DFT results

[transition-state theory on r²SCAN+rVV10] hydroxylated monoclinic HfO2(-111) slab with a terminal OH density of 2.3 nm⁻² and a bridging OH density of 2.3 nm⁻², reaction O-H* + HfCp(NMe2)3 → O-Hf(NMe2)3* + CpH (HfCp(NMe2)3 = (cyclopentadienyl)tris(dimethylamido)hafnium), 1.31 nm² cell, gas at 10 Pa (remark: this method missed its lab check on sticking probabilities; a lower path may exist; with estimated vibrations): log10 of net reaction events per site per second at 150 °C, disregarding competing reactions = 2.2, log10 of net reaction events per site per second at 250 °C, disregarding competing reactions = 1.0, log10 of net reaction events per site per second at 350 °C, disregarding competing reactions = 0.1, log10 of net reaction events per site per second at 450 °C, disregarding competing reactions = -0.4
[transition-state theory on r²SCAN+rVV10] bare Ru(0001), reaction MoO2Cl2 → MoOCl2* + O* at a full inhibitor layer of butanal (bound by butanal → C4H7O* + ½ H2; 3.8 per nm²), 1.57 nm² cell, gas at 10 Pa (remark: not checked against measurements; a higher saddle may lie on the way; an unconfirmed saddle; the inhibitors move aside, over an unknown barrier; the product can fall back, so it assumes a further step that takes 1 s; with estimated vibrations): log10 of net reaction events per site per second at 250 °C, disregarding competing reactions = -1.0, log10 of net reaction events per site per second at 400 °C, disregarding competing reactions = -3.4, log10 of net reaction events per site per second at 550 °C, disregarding competing reactions = -5.2
[transition-state theory on ωB97M-V//r²SCAN+rVV10] dried a-SiO2 with strained, exposed Si sites and 1.4 free OH/nm², reaction Ru(tmm)(CO)3 → Ru(tmm)(CO)2* + CO (Ru(tmm)(CO)3 = tricarbonyl(trimethylenemethane)ruthenium) at a full inhibitor layer of (dimethylamino)trimethylsilane (bound by SiMe3(NMe2) → SiC3H9* + C2H6N*; 0.7 per nm²), 1.45 nm² cell, gas at 10 Pa (remark: not checked against measurements; one patch of a glass that a learned potential made; the slab has a lower form; with estimated vibrations): log10 of net reaction events per site per second at 150 °C, disregarding competing reactions = -9.7, log10 of net reaction events per site per second at 250 °C, disregarding competing reactions = -8.1, log10 of net reaction events per site per second at 350 °C, disregarding competing reactions = -6.9
[transition-state theory on rev-vdW-DF2//r²SCAN+rVV10] bare W(110), reaction Mo(cht)(CO)3 → C10H7MoO3* + H* (by C-H scission; Mo(cht)(CO)3 = tricarbonyl(cycloheptatriene)molybdenum) at a full inhibitor layer of aniline (bound by aniline → C6H6N* + ½ H2; 2.7 per nm²), 1.48 nm² cell, gas at 10 Pa (remark: not checked against measurements; assumes that the H is carried off; from a constrained structure, not a true saddle; with estimated vibrations): log10 of net reaction events per site per second at 150 °C, disregarding competing reactions = -10.3, log10 of net reaction events per site per second at 250 °C, disregarding competing reactions = -9.3, log10 of net reaction events per site per second at 350 °C, disregarding competing reactions = -8.5
[transition-state theory on r²SCAN+rVV10] clean Cu(111), reaction SiC4H11* → C4H9* + SiH* + H* at a full inhibitor layer of butylsilane (bound by SiH3(nBu) → SiC4H11* + ½ H2; 6.1 per nm²), 1.48 nm² cell (remark: this method missed its lab check on layers' densities and losses; a higher saddle may lie on the way; a surface atom is also pulled from its site; other bonds change too; the product can fall back, so it assumes a further step that takes 1 s; the products may lie far above their lowest places; with estimated vibrations): log10 of net reaction events per site per second at 150 °C, disregarding competing reactions = -17.6, log10 of net reaction events per site per second at 250 °C, disregarding competing reactions = -14.4, log10 of net reaction events per site per second at 350 °C, disregarding competing reactions = -12.2, log10 of net reaction events per site per second at 450 °C, disregarding competing reactions = -10.6
[transition-state theory on ωB97M-V//r²SCAN+rVV10] amorphous Si3N4 with 4.3 NH2 and 4.3 NH per nm², reaction NH2* + APTES → C9H22NO3Si* + NH3 (APTES = (3-aminopropyl)triethoxysilane), 1.16 nm² cell, gas at 10 Pa (remark: r2SCAN+rVV10 missed its lab check on sticking probabilities; a higher saddle may lie on the way; crowded by its periodic images; its edge-sharing tetrahedra may be unusually reactive; one patch of a glass that a learned potential made; the slab has a lower form): log10 of net reaction events per site per second at 150 °C, disregarding competing reactions = -9.4, log10 of net reaction events per site per second at 250 °C, disregarding competing reactions = -8.4, log10 of net reaction events per site per second at 350 °C, disregarding competing reactions = -7.7, log10 of net reaction events per site per second at 450 °C, disregarding competing reactions = -7.2
[transition-state theory on rev-vdW-DF2//r²SCAN+rVV10] clean TiN(100), reaction [C5HF6O2]* + Mo(CO)6 → [C5HF6O2]Mo(CO)5* + CO at a full inhibitor layer of hexafluoroacetylacetone (enol) (bound by Hhfac → C5HO2F6* + ½ H2; 2.8 per nm²), less one molecule per cell,, 1.78 nm² cell, gas at 10 Pa (remark: not checked against measurements; from a constrained structure, not a true saddle; its electronic state is in doubt; the final products' energy is unknown; with estimated vibrations): log10 of net reaction events per site per second at 150 °C, disregarding competing reactions = -35.9, log10 of net reaction events per site per second at 250 °C, disregarding competing reactions = -29.4, log10 of net reaction events per site per second at 350 °C, disregarding competing reactions = -25.0
[transition-state theory on optB88-vdW//r²SCAN+rVV10] clean Mo(110), reaction Mo(CO)6 → Mo(CO)5* + CO* at a full inhibitor layer of octylphosphonic acid (bound by OctPO3H2 → PC8H18O3* + ½ H2; 5.9 per nm²), 1.54 nm² cell, gas at 10 Pa (remark: not checked against measurements; from a constrained structure, not a true saddle; the final products' energy is unknown; the inhibitors move aside, over an unknown barrier; with estimated vibrations): log10 of net reaction events per site per second at 150 °C, disregarding competing reactions = -166.1, log10 of net reaction events per site per second at 250 °C, disregarding competing reactions = -135.0, log10 of net reaction events per site per second at 350 °C, disregarding competing reactions = -113.9